DFT results

the reaction MoF2* + H* → MoF* + HF* on Mo(111)
functional: RPBE//rev-vdW-DF2
activation barrier from the separately adsorbed reactants: 1.71 eV

*CCH$_{2}$CHCCCH$_{2}$CHC + *O → *CCHCH$_{2}$CCCHCHC + *OH on Ir(111)
functional: RPBE//rev-vdW-DF2
activation barrier from the separately adsorbed reactants: 1.21 eV

Rh(111) surface reaction step Zn(C2H5)(s) + RhCl3(s) → Zn(C2H5)Cl(s) + RhCl2(s), with (s) denoting an adsorbed surface species
functional: RPBE//rev-vdW-DF2
remark: only an estimate, as no saddle converged; a reactant or product has no intact minimum
activation barrier from the separately adsorbed reactants: 0.11 eV

the reaction Ru(CH2CHCHCH2)(PhEt)* + O* → Ru(CH2CHCHCH)(PhEt)* + OH* on Ru(10-15), PhEt: ethylbenzene
functional: r²SCAN+rVV10//rev-vdW-DF2
remark: the same calculation in rev-vdW-DF2 missed its lab check; a lower path, on which other bonds change too, may exist; a much lower path may exist; further bonds break past the saddle
activation barrier from the separately adsorbed reactants: 2.21 eV